We ran r2SCAN on Zr6InSi in P-6m2 and found that its density of states within about 0.2 eV of the Fermi level is 0.586 states/eV per atom.
When As$_3$NRu$_2$ in Pm is calculated with PET-MAD-S 1.6 (machine-learned potential), the lowest optical phonon at the zone centre (negative if imaginary) is 135.7 cm⁻¹.